DFT results

compound; space group; theory; result
monoclinic CaNi4Al8; C2/m; DFT (r2SCAN); "a-axis lattice constant 9.936 Å; b 8.558 Å; cell length c 5.049 Å"
tetragonal ordered Ga0.25Al0.75As0.5Sb0.5; P-4m2; r2SCAN+SOC; "computed maximum bandgap in the neighbourhood of the Fermi energy 1.044 eV; computed occupied-unoccupied gap 1.044 eV"